First-principles data

* Ge [Fd-3m], Hf_Ge at the 90° Shockley partial, Burgers vector 1/6⟨112⟩, line along ⟨110⟩, glide plane (111), core structure: glide set, with the double-period reconstruction, one defect per 16.1 Å of line: r²SCAN shortest interatomic distance to Hf at the core in charge state 0 2.55 Å, Loewdin partial charge of the hafnium atom at the dislocation core, for overall defect charge 0 0.76 e, distance from the dislocation core center to the most stable site, q = 0 0.1 Å, excess Voronoi volume, in the undecorated dislocation core, of the lowest-energy site for defect charge 0 2.6 %